DFT results

* zinc-blende InP (F-43m), interstitial Pt, neutral, 1e20 defects/cm³: PBEsol (partly with r2SCAN force constants) + T-matrix and Boltzmann transport (remark: the same calculation in r2SCAN missed its lab check; from a small supercell, whose images affect the defect strongly; rough, as an atom is too loosely held to be harmonic) reduction in lattice thermal conductivity at 300 K 79 %, added lattice thermal resistivity Δ(1/κ<sub>L</sub>) at 300 K 72 m K/kW
* beta-Ga2O3 (C2/m), Cd on Ga's site, octahedral Ga site, charge -1, no free-carrier scattering, 1e20 defects/cm³, averaged over directions: HSE06 (partly with r2SCAN force constants) + T-matrix and Boltzmann transport (remark: the same calculation in r2SCAN missed its lab check on dopants that give free carriers; the defect's scattering is probably a little low; probably a little high, from the phonon mesh) reduction in lattice thermal conductivity at 300 K 16 %, added lattice thermal resistivity Δ(1/κ<sub>L</sub>) at 300 K 11 m K/kW